- PdPbF₄ (I4/mcm, no. 140): DFT (r2SCAN) V/N 15.6 Å³/atom
- normal spinel magnesium aluminate, p-type carriers: r2SCAN + spin-orbit coupling thermopower at 600 K for a doping level of 1e+18 cm⁻³ 875 μV K⁻¹, thermopower at 600 K for a doping level of 1e+19 cm⁻³ 677 μV K⁻¹, thermopower at 600 K for a doping level of 1e+20 cm⁻³ 478 μV K⁻¹, thermopower at 600 K for a doping level of 1e+21 cm⁻³ 279 μV K⁻¹
- Cd4TeSeS2 (I-42m): r2SCAN and r2SCAN+rVV10 highest polar longitudinal optical phonon frequency 278 cm^-1
- corkite (PbFe₃PO₁₄SH₆): r2SCAN+U and HSE06 (remark: signs depend on the cell's orientation) d15 coefficient -6.8 pC/N, d22 coefficient 2.8 pC/N, d31 coefficient 0.9 pC/N, d33 coefficient -4.1 pC/N